Crystal & Space group & System & Theory & Remark & Result \\
\hline
beta-Si3N4 & P63/m & Al on Si's site next to a vacancy of N, charge -1, spin 1/2, on the N site with 3 Si at a mean 1.73 Å, about Cs symmetry, nucleus: N with 3 Si at 1.74 to 1.78 Å, 1.78 Å from the atom with the most spin & HSE06 & - & p contribution to the site's PAW-sphere spin magnetisation 0.009 electrons \\
alpha-quartz SiO2 & P3221 & Cu on Si's site, charge 0, spin 3/2, about C2 symmetry, nucleus: O with 2 Si at 1.61 Å, 4.25 Å from the atom with the most spin, mean of 2 alike & HSE06 & - & p contribution to the site's PAW-sphere spin magnetisation 0.014 electrons \\
baddeleyite-type HfO$_2$ & - & interstitial tungsten (W$_\text{i}$), charge +3, spin 1/2, about C1 symmetry, nucleus: O with 1 W at 2.05 Å and 4 Hf at 2.13 to 2.51 Å, 2.05 Å from the atom with the most spin & HSE06 & - & p contribution to the site's PAW-sphere spin magnetisation 0.019 electrons \\
sapphire (Al$_2$O$_3$) & - & oxygen–oxygen defect pair (O$_\text{i}$–O$_\text{i}$), charge +2, spin 1, about C1 symmetry, nucleus: O with 4 Al at 1.84 to 2.03 Å, 5.64 Å from the atom with the most spin & HSE06 & - & p contribution to the site's PAW-sphere spin magnetisation 0.058 electrons \\
wurtzite GaN & P63mc & F on N's site next to a vacancy of Ga, charge 0, spin 1/2, about C1 symmetry, nucleus: N with 4 Ga at 1.95 to 1.96 Å, 2.98 Å from the atom with the most spin & HSE06 & - & p contribution to the site's PAW-sphere spin magnetisation 0.027 electrons \\
monoclinic ZrO$_2$ & - & arsenic replacing zirconium (AsZr), charge 0, spin 1/2, about C1 symmetry, nucleus: O with 1 As at 1.78 Å and 2 Zr at 2.18 to 2.25 Å, 1.78 Å from the atom with the most spin & HSE06 & this charge is never the stable one & p contribution to the site's PAW-sphere spin magnetisation 0.075 electrons \\
wurtzite AlN & P63mc & B on Al's site next to a vacancy of Al, charge -2, spin 1/2, about C1 symmetry, nucleus: N with 1 B at 1.68 Å and 3 Al at 1.92 to 1.94 Å, 2.5 Å from the atom with the most spin & HSE06 & - & p contribution to the site's PAW-sphere spin magnetisation 0.052 electrons \\
sinoite (Si$_2$N$_2$O) & - & hydrogen–vacancy defect pair (H$_\text{i}$–Va$_\text{O}$), charge -2, spin 1/2, about C1 symmetry, nucleus: N with 3 Si at 1.68 to 1.89 Å, 1.89 Å from the atom with the most spin & HSE06 & - & p contribution to the site's PAW-sphere spin magnetisation 0.022 electrons \\
beta-Ga$_2$O$_3$ & - & interstitial gallium (Ga$_\text{i}$), charge +2, spin 1/2, about Cs symmetry, nucleus: O with 3 Ga at 1.85 to 1.98 Å, 2.94 Å from the atom with the most spin, mean of 2 alike & HSE06 & this charge is never the stable one & p contribution to the site's PAW-sphere spin magnetisation 0.062 electrons \\
bixbyite In$_2$O$_3$ & - & iron replacing indium (FeIn), charge 0, spin 5/2, on the In site with 6 O at a mean 2.19 Å, about C2 symmetry, nucleus: O with 3 In at 2.12 to 2.19 Å and 1 Fe at 2.16 Å, 2.16 Å from the atom with the most spin, mean of 2 alike & HSE06 & - & p contribution to the site's PAW-sphere spin magnetisation 0.066 electrons \\
ZrHfO$_4$ & Pc & vacancy–aluminum defect pair (VO–AlHf), polar orthorhombic phase, Hf and Zr in alternate (001) planes, charge +2, spin 1/2, on the O site with 2 Hf and 2 Zr at a mean 2.19 Å, about C1 symmetry, nucleus: O with 1 Al at 1.94 Å, 1 Zr at 2.36 Å and 1 Hf at 2.50 Å, with the most spin & HSE06 & - & p contribution to the site's PAW-sphere spin magnetisation 0.627 electrons \\
ZnGaInO$_4$ & P2/m & interstitial oxygen (O$_\text{i}$), Ga and Zn ordered in rows, charge +1, spin 1/2, about Cs symmetry, nucleus: O with 1 O at 1.31 Å and 2 In at 2.27 Å, part of the defect, 1.31 Å from the atom with the most spin & HSE06 & the state is in doubt & p contribution to the site's PAW-sphere spin magnetisation 0.358 electrons \\
zircon-type HfSiO$_4$ & - & vacant oxygen site (VO), charge -3, spin 1/2, about Cs symmetry, nucleus: O with 1 Si at 1.63 Å and 2 Hf at 2.12 to 2.25 Å, 3.73 Å from the atom with the most spin, mean of 2 alike & HSE06 & the state is in doubt & p contribution to the site's PAW-sphere spin magnetisation 0.004 electrons \\
rutile TiO2 & P42/mnm & Ga on Ti's site, charge 0, spin 1/2, about C1 symmetry, nucleus: Ti with 6 O at 1.81 to 2.14 Å, 2.14 Å from the atom with the most spin & HSE06 & - & p contribution to the site's PAW-sphere spin magnetisation -0.003 electrons; d-orbital spin population in the atom's PAW sphere -0.014 electrons \\